Task: estimate the rev-vdW-DF2 result for (CH3)3CN adsorbed on Mo(111) (remark: this method missed its lab check).
Answer: reaction energy to form it from the gases CH4, NH3 and H2 1.40 eV

Q: What does rev-vdW-DF2 give for CCHCHCCC/Ru(10-11) (remark: this method missed its lab check)?
A: The formation energy relative to CH4(g) and H2(g) is 5.25 eV.

Task: estimate the HSE06 (relaxed in HSE06) result for a single water molecule incorporated molecularly or as two hydroxyl groups in amorphous InGaZnO4 with a low density of 5.53 g cm⁻³ (at a site beside a void where it rests at charge 0 as two hydroxyls, with O bonded to Zn at 1.96 Å, In at 2.22 Å, and O bonded to In at 2.23 Å, In at 2.23 Å, In at 2.57 Å, Fermi level at the conduction band minimum, against water vapour) (remark: a learned potential made the glass; not checked against measurements, and a related check on crystals missed; without dispersion; one site in one model; includes a lasting rearrangement of the glass).
Answer: defect formation energy E^f[X^q] for q = 0 -1.17 eV